Calculated properties

At the AFQMC on cohesion (against r²SCAN) level, ZrY₂PbO₆ (R3) shows an AFQMC correction to the cohesive energy of 0.13 eV per atom.
According to r2SCAN, RuAu₂O₅ (Imma) has a maximum local moment m_max of 0.58 μB, a magnetisation μ0M of 0.00 T and a ferromagnetic stabilization energy relative to the lowest competing magnetic order of -55 meV per magnetic atom.
At the r2SCAN level, Al₂Fe₃Si (P-3m1) (remark: the magnetic order is undecided) shows a net magnetization of 0.00 μ_B/atom.
According to r2SCAN, Hf₃BN₅ (Pbam) has a cell volume per atom of 11.5 Å^3/atom.
According to r2SCAN, Ba3N2 (R-3c) has a ΔHf of -0.50 eV per atom. Experiment gives Ba3N2 (phase not stated) a formation enthalpy of -90.6 kcal/mol, or -0.786 eV/atom (298 K).
At the r²SCAN+U level, SrLa2MnO6 (P-1) shows a calculated energy gap of 2.43 eV.
At the r2SCAN level, Sc₃Ge₂ (I-42d) (remark: the magnetic order is undecided) shows a maximum local moment m_max of 0.12 μB, a magnetisation μ0M of 0.05 T, a spin polarization ratio at the Fermi energy (absolute value) of 61 % and a ferromagnetic stabilization energy relative to the lowest competing magnetic order of 1 meV per magnetic atom.
At the r²SCAN+rVV10 level, LiAl(SO3)2·10H2O (P1) shows a theoretical density of 2.00 g/cc.
At the r2SCAN level, CrNb5O6 (P4/mmm) shows a maximum local moment m_max of 2.24 μB, a magnetisation μ0M of 0.00 T, a spin polarization ratio at the Fermi energy (absolute value) of 0.00 % and a ferromagnetic stabilization energy relative to the lowest competing magnetic order of -9.8 meV per magnetic atom.
According to HSE06, NbBO₄ (I4₁/a) has a calculated energy gap of 4.00 eV.
According to r2SCAN, Li5Nb6O18 (P1) has a theoretical density of 4.57 g/cc, an energy above the convex hull of competing phases of 54 meV atom⁻¹ and a cohesive energy of the solid of 6.08 eV per atom.
At the r2SCAN level, Hf₃ScN₅ (P-1) shows a ΔHf of -1.92 eV per atom.
At the r2SCAN level, Mn₂CsSbBr₂ (Cmm2) shows a net magnetization of 0.27 μ_B/atom.
At the r2SCAN level, Hf2Mn4Ga3C3 (Cmcm) shows a theoretical density of 9.07 g/cc, an energy above the convex hull of competing phases of 93 meV atom⁻¹, a cohesive energy of the solid of 5.16 eV per atom and a DOS(EF) of 0.35 per eV per atom.
At the r2SCAN level, Magnéli phase V₇O₁₃ shows a calculated energy gap of 0.00 eV.
At the HSE06 level, α-Zn₃P₂O₈ shows a calculated minimum direct band gap of 5.57 eV.